{"compound": "ScTiCu4", "space_group": "P4/mmm", "method": "r2SCAN meta-GGA", "N(E_F) [per eV per atom]": 0.26}
{"compound": "2H-LiNbS2", "method": "r²SCAN shifted to the HSE06 gap", "computed absorption onset relative to the band gap [eV]": 0.81, "direct absorption onset at α = 10 μm⁻¹ [eV]": 1.97, "theoretical maximum power conversion efficiency of a 0.5 μm thick solar cell from direct absorption [%]": 11.9}